r2SCAN+rVV10 run on amorphous phase of GeS2, reaction Ge-S + H2S → Ge-SH + H-S of one molecule with one Ge-S bond, scission of a representative 2.21 Å bond, with 4 S around the attacked germanium and 2 Ge subtending 98° at the leaving sulfur (remark: not checked against measurements; a learned potential made the glass) finished: encounter complex energy relative to the infinitely separated molecule and glass = 0.32 eV
r2SCAN on r2SCAN+rVV10 geometries run on non-crystalline SiC hydrogenated to 42 at.% H (cell formula Si40C44H60), reaction Si-CH3 + H2S → Si-SH + CH4 of one molecule with one Si-CH3 bond, for one 1.85 Å bond chosen for a low-energy transition state, attacked Si bonded to 4 C, leaving C bonded to 3 H and 1 Si at 105°, 111° and 116° to that bond (remark: not checked against measurements; the glass is a bond-switching model) finished: encounter complex energy relative to the infinitely separated molecule and glass = 0.47 eV
rev-vdW-DF2 on r2SCAN+rVV10 geometries run on densified amorphous SiO2, reaction Si-O + H2 → Si-H + H-O of one molecule with one Si-O bond, at one 1.62 Å bond picked as typical, with the attacked Si bonded to 4 O, and the leaving O to 2 Si at an angle of 137° to the bond (remark: not checked against measurements; the glass is a bond-switching model) finished: encounter complex energy relative to the infinitely separated molecule and glass = 0.44 eV
r2SCAN on r2SCAN+rVV10 geometries run on SiOCN glass (H atomic fraction 11%, model stoichiometry Si40O40N18C10H14), reaction Si-O + H2S → Si-SH + H-O of one molecule with one Si-O bond, one bond selected for low ETS, r = 1.63 Å, CN(attacked Si) = 4 O, CN(leaving O) = 2 Si, θ(Si–O–Si) = 156° (remark: not checked against measurements; the glass is a bond-switching model) finished: encounter complex energy relative to the infinitely separated molecule and glass = -0.25 eV
PBE0-D3(BJ) on r2SCAN+rVV10 geometries run on amorphous phase of Y2Si2O7, reaction Si-O + HF → Si-F + H-O of one molecule with one Si-O bond, one site chosen for a low-lying TS, bond length 1.57 Å, attacked Si neighbors: 4 O, leaving O neighbors: 1 Si + 2 Y, angles to the bond: 125°, 140° (remark: not checked against measurements; a learned potential made the glass; other bonds change too; the search is unsure in glasses with a metal) finished: encounter complex energy relative to the infinitely separated molecule and glass = -0.13 eV
r2SCAN on r2SCAN+rVV10 geometries run on hydrogen-free silicon oxycarbide glass with 9 atomic percent carbon (simulated as Si42C10O64), reaction Si-C + H2S → Si-SH + H-C of one molecule with one Si-C bond, one typical bond, r(Si–C) = 1.93 Å, CN(attacked Si) = 2 O + 2 C, CN(leaving C) = 4 Si, θ at C = 108°, 111°, 127° relative to the bond (remark: not checked against measurements; the glass is a bond-switching model) finished: encounter complex energy relative to the infinitely separated molecule and glass = -0.11 eV
r2SCAN+rVV10 run on amorphous SiOₓ with x = 1.5 (modelled as Si44O66), reaction Si-O + H2 → Si-H + H-O of one molecule with one Si-O bond, at one 1.65 Å bond picked for a low product, with the attacked Si bonded to 2 O and 2 Si, and the leaving O to 2 Si at an angle of 153° to the bond (remark: not checked against measurements; the glass is a bond-switching model) finished: encounter complex energy relative to the infinitely separated molecule and glass = 0.04 eV
r2SCAN+rVV10 run on amorphous phase of WO3, reaction W-O + H2S → W-SH + H-O of one molecule with one W-O bond, scission of a representative 1.93 Å bond, with 6 O around the attacked tungsten and 2 W subtending 109° at the leaving oxygen (remark: not checked against measurements; a learned potential made the glass; its cells are open ones, with large voids; the search is unsure in glasses with a metal) finished: encounter complex energy relative to the infinitely separated molecule and glass = -0.50 eV
r2SCAN on r2SCAN+rVV10 geometries run on amorphous phase of Hf2Si2O5N2, reaction Si-O + NH3 → Si-NH2 + H-O of one molecule with one Si-O bond, at one 1.61 Å bond picked for a low product, with the attacked Si bonded to 3 O and 1 N, and the leaving O to 1 Si and 1 Hf at an angle of 97° to the bond (remark: not checked against measurements; a learned potential made the glass; other bonds change too; the search is unsure in glasses with a metal) finished: encounter complex energy relative to the infinitely separated molecule and glass = 0.06 eV
r2SCAN on r2SCAN+rVV10 geometries run on amorphous phase of CaMgSi2O6, reaction Ca-O + NH3 → Ca-NH2 + H-O of one molecule with one Ca-O bond, typical Ca–O bond of 2.36 Å, with 6 O around the attacked Ca and 1 Si, 1 Mg and 1 Ca on the leaving O, at angles of 104° and 129° to the bond (remark: not checked against measurements; a learned potential made the glass; other bonds change too; the search is unsure in glasses with a metal) finished: encounter complex energy relative to the infinitely separated molecule and glass = -0.20 eV
PBE0-D3(BJ) on r2SCAN+rVV10 geometries run on amorphous hydrogenated silicon with 10 at.% hydrogen content (simulated as H12Si108), reaction Si-H + NH3 → Si-NH2 + H2 of one molecule with one Si-H bond, at one representative 1.5 Å bond, attacked Si with bond lengths Si–H 1.50 Å and Si–Si 2.33, 2.35 and 2.48 Å, leaving H bonded to 1 Si (remark: not checked against measurements; a learned potential made the glass; other bonds change too; some cells of the glass have a lower form; the molecule is no longer intact at the start) finished: encounter complex energy relative to the infinitely separated molecule and glass = 0.45 eV
r2SCAN on r2SCAN+rVV10 geometries run on Si-rich hydrogenated amorphous silicon nitride (a-SiN:H, 13 at.% H, Si52N56H16 supercell), reaction Si-H + HCl → Si-Cl + H2 of one molecule with one Si-H bond, scissile bond 1.48 Å, one site picked for a low-lying TS, Si reaction center bound to 1 H and 3 N, departing H bound to 1 Si (remark: not checked against measurements; the glass is a bond-switching model) finished: encounter complex energy relative to the infinitely separated molecule and glass = -0.08 eV
r2SCAN on r2SCAN+rVV10 geometries run on amorphous phase of La2Hf2O7, reaction Hf-O + H2 → Hf-H + H-O of one molecule with one Hf-O bond, at one 2.15 Å bond picked for a low transition state and for a low product, with the attacked Hf bonded to 6 O, and the leaving O to 2 Hf and 2 La at angles of 90°, 123° and 126° to the bond (remark: not checked against measurements; a learned potential made the glass; other bonds change too; the search is unsure in glasses with a metal; the energy may include a settling of the glass) finished: encounter complex energy relative to the infinitely separated molecule and glass = 0.54 eV
PBE0-D3(BJ) on r2SCAN+rVV10 geometries run on amorphous phase of Al2SiO5, reaction Si-O + HCl → Si-Cl + H-O of one molecule with one Si-O bond, scission of a representative 1.61 Å bond, with 4 O around the attacked silicon and 2 Si subtending 144° at the leaving oxygen (remark: not checked against measurements; a learned potential made the glass; other bonds change too; the search is unsure in glasses with a metal; includes a lasting rearrangement of the glass) finished: encounter complex energy relative to the infinitely separated molecule and glass = -0.36 eV
r2SCAN on r2SCAN+rVV10 geometries run on amorphous phase of Ga2O3, reaction Ga-O + HF → Ga-F + H-O of one molecule with one Ga-O bond, for one 1.84 Å Ga–O bond chosen for its low-energy transition state, attacked Ga coordinated by 4 O, leaving O by 3 Ga, Ga–O–Ga angles 94° and 118° to that bond (remark: not checked against measurements; a learned potential made the glass; the search is unsure in glasses with a metal) finished: encounter complex energy relative to the infinitely separated molecule and glass = -0.31 eV
r2SCAN on r2SCAN+rVV10 geometries run on amorphous GeSe2, reaction Se-Se + H2S → Se-SH + H-Se of one molecule with one Se-Se bond, at one 2.36 Å bond picked as typical, with the attacked Se bonded to 1 Se and 1 Ge, and the leaving Se to 1 Ge and 1 Se at an angle of 98° to the bond (remark: not checked against measurements; a learned potential made the glass) finished: encounter complex energy relative to the infinitely separated molecule and glass = 0.08 eV
PBE0-D3(BJ) on r2SCAN+rVV10 geometries run on phosphosilicate glass with one P to eight Si (modelled as Si32P4O74), reaction P-O + HBr → P-Br + H-O of one molecule with one P-O bond, at one 1.58 Å bond picked for a low transition state and for a low product, with the attacked P bonded to 4 O, and the leaving O to 1 P and 1 Si at an angle of 143° to the bond (remark: not checked against measurements; the glass is a bond-switching model) finished: encounter complex energy relative to the infinitely separated molecule and glass = 0.16 eV
r2SCAN on r2SCAN+rVV10 geometries run on B- and P-doped silica glass with B:P:Si = 3:2:14 (simulated as Si28B6P4O75), reaction Si-O + H2S → Si-SH + H-O of one molecule with one Si-O bond, scission of a representative 1.62 Å bond, with 4 O around the attacked silicon and 2 Si subtending 136° at the leaving oxygen (remark: not checked against measurements; the glass is a bond-switching model) finished: encounter complex energy relative to the infinitely separated molecule and glass = 0.86 eV
PBE0-D3(BJ) on r2SCAN+rVV10 geometries run on porous OSG low-k dielectric (SiCOH) with Si:CH3 = 3:2 (represented by Si27C18O45H54), reaction Si-CH3 + H2S → Si-SH + CH4 of one molecule with one Si-CH3 bond, scission of one 1.84 Å bond chosen for its low-lying transition state, with 3 O and 1 C around the attacked silicon and 3 H and 1 Si around the leaving carbon, whose other bonds lie 111°, 111° and 111° from it (remark: not checked against measurements; the glass is a bond-switching model) finished: encounter complex energy relative to the infinitely separated molecule and glass = -0.43 eV
r2SCAN+rVV10 run on amorphous As2Se3, reaction As-Se + H2 → As-H + H-Se of one molecule with one As-Se bond, at one 2.42 Å bond picked as typical, with the attacked As bonded to 3 Se, and the leaving Se to 2 As at an angle of 91° to the bond (remark: not checked against measurements; a learned potential made the glass) finished: encounter complex energy relative to the infinitely separated molecule and glass = 0.07 eV
rev-vdW-DF2 on r2SCAN+rVV10 geometries run on amorphous phase of Si2N2O, reaction Si-N + CH3OH → Si-OCH3 + H-N of one molecule with one Si-N bond, one representative 1.69 Å bond, attacked Si coordinated by 1 O and 3 N, leaving N by 3 Si at 90° and 156° to that bond (remark: not checked against measurements; a learned potential made the glass; other bonds change too) finished: encounter complex energy relative to the infinitely separated molecule and glass = 1.74 eV